Computed values

Within RPBE//r²SCAN+rVV10, the etch step (*O)SiCl3 + HCl(g) → *OH + SiCl4(g) (HCl breaking the last Si-O back bond; once the site has reacted with 1 HCl) on hydroxylated α-quartz SiO2(0001) (9.7 geminal silanols/nm²) (A_cell = 1.44 nm²) (remark: r2SCAN+rVV10 missed its lab check on barriers; a higher saddle may lie on the way) is found to have an activation energy from the adsorbed state of 2.53 eV, an E(TS) − E(separated reactants) of 2.54 eV and an energy barrier for the back reaction from the adsorbed product complex of 3.50 eV.

The band of the umbrella of CH3 bonded to O (one mode per cell) at the reacting site before the step OMe* → O* + CH3* (earlier: OMe is adsorbed alone) on clean (111) surface of rhodium (1.0 nm² per periodic cell) was studied in DFT-PBEsol (remark: not checked against measurements), where its IR intensity per cell with the field normal to the surface equals 0.9 km/mol.

Within r²SCAN+rVV10//rev-vdW-DF2, SiBrI adsorbed on Si-terminated ZrSi2(021) (c < a < b) (remark: the same calculation in rev-vdW-DF2 missed its lab check) is found to have an energy of formation from HBr(g), SiH4(g), HI(g) and H2(g) of -2.71 eV.

substitutional defect Co_Zr in an unsupported 1T-ZrS2 sheet one monolayer thick was studied in r²SCAN+rVV10 (remark: a lower bound, as the guest's own compounds aren't counted; not checked against measurements), where its neutral defect formation energy under Zr-rich conditions, with μ_Co referenced to hcp Co equals 5.91 eV and its neutral defect formation energy under S-rich conditions, with μ_Co referenced to hcp Co equals 0.72 eV.